GGA-PBEsol run on Sb4Se3Te3 (0 1 0) (Immm), film thickness 9.1 Å finished: E_vac − EF = 4.3 eV
r²SCAN run on VTe4 (1 0 0) (P4/mcc), film thickness 12.7 Å finished: E_vac − EF = 4.7 eV
HSE run on CaYIr4 (F-43m), Sr_Y, 1 out of 4 finished: substitutional energy = 1.9 eV
MS-B86bl run on Sc2CuS (Cmcm) (remark: doubtful: it includes the strain energy of another functional's geometry) finished: formation energy per atom = -1.1 eV per atom
HSE run on Rb3OI (11-20) (P6_3/mmc), film thickness 11.6 Å finished: γ_surf = 0.1 J m-2
GGA-PBEsol run on La2PtAl6Si4 (R-3m) finished: formation energy per atom = -0.5 eV per atom
GGA-PBEsol run on Y3InS (Cmcm), (100) surface, 3.9 Å film finished: γ_surf = 1.2 J m-2
r2SCAN+SOC run on RuRh4Pt4 (I4/mmm), (100) surface, 16.3 Å film finished: E_vac − EF = 4.8 eV
HSE run on Cd7Se6Te (I-4m2), P_Se (site 2 of 3), 1 out of 12 (remark: doubtful: a missing or small moment may come from starting with too little spin, or none) finished: total magnetic moment per cell = 0.000 Bohr magnetons, largest atomic spin magnetic moment = 0.000 Bohr magnetons
r2SCAN+D3(BJ) run on TaSn2SSe5 (P3m1) finished: lattice parameter a = 3.689 Å, lattice constant c = 18.52 Å
HSE run on In2PSb (1 1 0) (I-42d), film thickness 8.8 Å finished: calculated Eg = 1.6 eV
LDA run on IrCu3Al6, film with its surfaces parallel to the (11-20) planes, film thickness ~8 Å finished: N(E) within ~0.2 eV of EF = 0.266 states/eV per atom